Calculated properties

PET-MAD-S 1.6 (machine-learned potential) predicts that CsRbInBr₅ (Pmmm) (remark: doubtful: the cell and its end members may not have kept one structure) has an excess enthalpy over a mechanical mixture of P4/mmm Cs₂InBr₅ and P4/mmm Rb₂InBr₅ of 0.061 meV/atom.